Zr4N3 (#12); DFT-PBEsol; bulk modulus B0 213 GPa
PdSe (P42/mbc); DFT-r2SCAN; bulk modulus B0 104 GPa
Nd4AsTe3 (#65); r2SCAN+rVV10; bulk modulus B0 66 GPa
Cu16MnFe7Sn8Se32 (#121); DFT-r2SCAN; bulk modulus B0 64 GPa
YBiGeO5 (#61); DFT-r2SCAN; bulk modulus B0 109 GPa
AuTi7(CO3)16 (#2); DFT-r2SCAN; bulk modulus B0 32 GPa
Si8Te7Se (R3m); r2SCAN+rVV10; bulk modulus B0 41 GPa
MoBr2Cl (#59); r2SCAN+U+rVV10; bulk modulus B0 14 GPa